Computed values

When n-type conduction in ordered BeSn0.5Si0.5P2 (I-4, no. 82) is calculated with r²SCAN + spin-orbit coupling, the (PF/τ)_max (300 K) is 8.1 ×10¹⁰ W/(m K² s), the (PF/τ)_max (600 K) is 29 ×10¹⁰ W/(m K² s) and the (PF/τ)_max (900 K) is 57 ×10¹⁰ W/(m K² s).